formula & symmetry & system & method & remark & result & experiment \\
\hline
K$_2$HOCl & P2$_1$/m & - & DFT-PBEsol & - & mean atomic volume 20.5 Å^3/atom & - \\
V$_6$MnIn & Pm$\bar{3}$ & Zn$_{Mn}$, site fraction 1/4 & DFT (r2SCAN) & - & cell length a 4.804 Å; average distance from the impurity site to the 12 nearest atoms 2.747 Å; ΔV$_{atom}$/V$_{atom}$ 1.341 % & - \\
BiInSb2Se6 & Cm & sheet, 1 layer & HSEsol & - & CBM effective mass 0.15 mₑ & - \\
A15 V$_3$Co & - & Sb$_{Co}$, site fraction 1/8 & vdW-DF3-opt2 & - & average DOS within approximately ±0.4 eV of the Fermi level 1.140 states/eV per atom & - \\
TiNbAl2 & P4/mmm & Ta substituting for Nb, 1 in 8 & rev-vdW-DF2 & doubtful: it includes the strain energy of another functional's geometry & substitutional energy 0.23 eV & - \\
SrCaNI & R-3m & (11-20) surface, 3.9 Å film & DFT (r2SCAN) & - & VBM depth below vacuum 3.15 eV & - \\
1T-VS$_2$ & P$\bar{3}$m1 & Sn$_{S}$, site fraction 1/18 & TM & doubtful: it includes the strain energy of another functional's geometry & substitutional energy 1.46 eV & - \\
Ba$_4$SnF$_{10}$ & I4/m & (1 0 0) facet, 9.6 Å thick layer & vdW-DF-cx & doubtful & calculated bandgap 3.40 eV & - \\
Na$_2$ZnGe$_2$S$_6$ & Cc & - & DD-r2SCANH & - & calculated largest E$_g$ near the Fermi energy 4.272 eV; calculated HOMO-LUMO gap 4.272 eV & band gap 3.25 eV \\
CsCaI3 & R-3c & (10-10) surface, 7.5 Å film & DFT-PBEsol & - & conduction band minimum below the vacuum level 2.23 eV & - \\
Si2N2O & Cmc21 & Nb substituting for Si, 1 in 16 & HISS & - & calculated HOMO-LUMO gap 3.021 eV; net μ$_{spin}$ per cell 1 μB & - \\
MnCoPt2Ni2 & P2/m & - & DFT (LDA) & - & average DOS within approximately ±0.2 eV of the Fermi level 1.312 states/eV per atom; spin polarization P close to the Fermi level -5.39 %; largest local magnetic moment (spin contribution) 3.347 μB & - \\